[r²SCAN] CrMn2Fe5 (I4/mmm): unscreened free-carrier plasma energy ħω_p = 4.02 eV, lowest plasmon energy = 9.00 eV, Q_LSP (−ε′/ε″) at 633 nm = 0.23, percentage of solar radiation absorbed by an opaque slab = 38 %, luminous transmittance T_lum for a 10 nm thin film = 24 %, width of the hyperbolic region = 0.00 eV
[r²SCAN] Ba2MgZn7 (#115): unscreened free-carrier plasma energy ħω_p = 4.79 eV, smallest principal value of unscreened ħω_p = 4.15 eV, lowest plasmon energy = 10.16 eV, Q_LSP (−ε′/ε″) at 633 nm = 0.74, percentage of solar radiation absorbed by an opaque slab = 32 %, luminous transmittance T_lum for a 10 nm thin film = 33 %
[r²SCAN] Sc4Ni2Ir (#166): unscreened free-carrier plasma energy ħω_p = 3.46 eV, smallest principal value of unscreened ħω_p = 3.29 eV, lowest plasmon energy = 12.93 eV, Q_LSP (−ε′/ε″) at 633 nm = 0.04, percentage of solar radiation absorbed by an opaque slab = 46 %, luminous transmittance T_lum for a 10 nm thin film = 35 %
[r²SCAN] BaPdInGe2 (#107): unscreened free-carrier plasma energy ħω_p = 4.31 eV, lowest plasmon energy = 11.60 eV, Q_LSP (−ε′/ε″) at 633 nm = 0.40, percentage of solar radiation absorbed by an opaque slab = 37 %, luminous transmittance T_lum for a 10 nm thin film = 36 %, width of the hyperbolic region = 0.00 eV
[r²SCAN] Ca2Pt4CuSn3 (P-4m2): unscreened free-carrier plasma energy ħω_p = 4.13 eV, smallest principal value of unscreened ħω_p = 3.55 eV, lowest plasmon energy = 12.72 eV, Q_LSP (−ε′/ε″) at 633 nm = 0.66, percentage of solar radiation absorbed by an opaque slab = 38 %, luminous transmittance T_lum for a 10 nm thin film = 37 %
[r²SCAN] InAl (P21/m): unscreened free-carrier plasma energy ħω_p = 10.40 eV, smallest principal value of unscreened ħω_p = 9.90 eV, lowest plasmon energy = 12.57 eV, Q_LSP (−ε′/ε″) at 633 nm = 2.5, percentage of solar radiation absorbed by an opaque slab = 9 %, luminous transmittance T_lum for a 10 nm thin film = 10 %
[r²SCAN] Y4Pt3Au (#25): unscreened free-carrier plasma energy ħω_p = 4.43 eV, smallest principal value of unscreened ħω_p = 3.14 eV, lowest plasmon energy = 12.22 eV, Q_LSP (−ε′/ε″) at 633 nm = 0.19, percentage of solar radiation absorbed by an opaque slab = 42 %, luminous transmittance T_lum for a 10 nm thin film = 38 %
[r²SCAN] Zr3PtO (#63): unscreened free-carrier plasma energy ħω_p = 3.23 eV, smallest principal value of unscreened ħω_p = 2.82 eV, lowest plasmon energy = 14.70 eV, percentage of solar radiation absorbed by an opaque slab = 43 %, luminous transmittance T_lum for a 10 nm thin film = 20 %, width of the hyperbolic region = 0.00 eV